{"formula": "GaAlN₂", "sg": "R3̄m", "xc": "PET-OMat-S (machine-learned potential)", "V/N [Å³/atom]": 9}
{"formula": "L11 PtCu", "case": "(112̄0) plane strained biaxially by +1.5%", "xc": "DFT-PBEsol", "remark": "without LO-TO splitting", "maximum zone-center phonon frequency (no LO-TO splitting) [1/cm]": 226}
{"formula": "AgMg₂Ga", "sg": "R3m", "xc": "optB88-vdW", "remark": "doubtful: it includes the strain energy of another functional's geometry", "formation energy [eV per atom]": -0.1}
{"formula": "MgZrZn", "sg": "P4/nmm", "case": "+3.6% biaxial strain in the (001) plane, other dimensions held", "xc": "DFT-PBEsol", "remark": "without LO-TO splitting", "maximum zone-center phonon frequency (no LO-TO splitting) [1/cm]": 204}
{"formula": "Co3InN", "sg": "Pm-3m", "xc": "DFT-HSE06", "total magnetic moment per atom [μB per atom]": 0.6}
{"formula": "MgHg₂Zn₂S₅", "sg": "Imm2", "xc": "DFT-r2SCAN", "V/N [Å³/atom]": 23}
{"formula": "RbBe4As3", "sg": "P4/mmm", "xc": "DFT-PBEsol", "bulk modulus [GPa]": 48}
{"formula": "Pt3Au2Cu", "sg": "P-3m1", "xc": "MACE-MPA-0 (machine-learned potential)", "VRH shear modulus G [GPa]": 49.06, "VRH Young's modulus [GPa]": 136.1, "elastic stiffness coefficient c11 [GPa]": 315.2, "elastic stiffness coefficient c12 [GPa]": 173.2, "elastic stiffness coefficient c13 [GPa]": 142.7, "elastic stiffness coefficient c33 [GPa]": 270.8}
{"formula": "Mg2ZnCdIn2", "sg": "P-4m2", "xc": "optB88-vdW", "remark": "doubtful: it includes the strain energy of another functional's geometry", "ΔH_mix relative to MgZnIn (F4̄3m) and MgCdIn (F4̄3m) [meV atom⁻¹]": -1.562}
{"formula": "Pr₂CuNi₃B₄", "sg": "C222", "xc": "DFT-PBEsol", "mass per unit volume [g/cm3]": 7.644, "mean nearest-neighbour distance [Å]": 2.181, "a [Å]": 4.913, "cell parameter along the b axis [Å]": 10.14, "c [Å]": 4.925, "average Ni-site bond length (4 nearest neighbors) [Å]": 2.024}
{"formula": "B₂NP", "sg": "P4̄m2", "case": "at a pressure of 8 GPa", "xc": "GFN1-xTB (tight binding)", "V/N [Å³/atom]": 9}
{"formula": "Ba₄P₂O", "sg": "Cmce", "case": "ε_biax = +1% in the (001) plane, all other strains zero", "xc": "DFT-r2SCAN", "strain energy E_s [meV atom⁻¹]": 1.808, "average in-plane stress (tensile positive) [GPa]": 0.892}
{"formula": "LuBrI₂", "sg": "P2₁/m", "case": "(010) plane strained biaxially by -1.5%", "xc": "r2SCAN0", "calculated minimum direct band gap [eV]": 4.503}
{"formula": "Rb₂InBiI₆", "sg": "R3", "xc": "TASK", "electron effective mass [m₀]": 0.25}
{"formula": "TiCd₂", "sg": "P4/nmm", "xc": "DFT (LDA)", "V/N [Å³/atom]": 18}
{"formula": "B₂PSb", "sg": "R3m", "case": "uniaxial [0001] strain of +1%", "xc": "DFT-PBEsol", "remark": "without LO-TO splitting", "maximum zone-center phonon frequency (no LO-TO splitting) [1/cm]": 766}
{"formula": "MgHfN₂", "sg": "R3̄m", "xc": "MS1", "V/N [Å³/atom]": 11}
{"formula": "Sc4In2N", "sg": "I4/mmm", "xc": "DFT-HSE06", "electronic DOS in a window of about ±0.2 eV centered on the Fermi energy [states/eV per atom]": 0.458}
{"formula": "HfPtPdCu", "sg": "I4̄m2", "case": "(001) plane strained biaxially by +2.4%", "xc": "DFT-HSE06", "V/N [Å³/atom]": 16}
{"formula": "BeHgZn₂S₄", "sg": "R3m", "case": "uniaxial [11̄00] strain of -1.5%", "xc": "DD-RSH-CAM", "calculated energy gap [eV]": 2.4}
{"formula": "CoGe₂ (cobalt digermanide)", "sg": "I4/mcm", "xc": "DFT-HSE06", "remark": "doubtful: it includes the strain energy of another functional's geometry", "formation energy [eV per atom]": 0.1}
{"formula": "NbH (niobium monohydride)", "sg": "Cccm", "xc": "DFT-r2SCAN", "formation energy [eV per atom]": -0.3}
{"formula": "CuHg2GaSe3S", "sg": "Cm", "xc": "DFT-PBEsol", "bulk modulus [GPa]": 62}
{"formula": "Ag₄Zn₂Al", "sg": "Cmmm", "xc": "DFT-PBEsol", "remark": "without LO-TO splitting", "maximum zone-center phonon frequency (no LO-TO splitting) [1/cm]": 281}